First-principles data

Ba2CuN2 in I4/mmm, No. 139, O_i^{0} defect, 25-atom host supercell, chemical potentials taken from the elemental phases
functional: MACE-MPA-0 (machine-learned potential)
ΔEf: -2.5 eV

ZrPtSe4 in C2/m, No. 12, freestanding sheet, layer number N = 1
functional: PET-MAD-S 1.6+D3(BJ) (machine-learned potential)
cleavage energy: 0.4 J m-2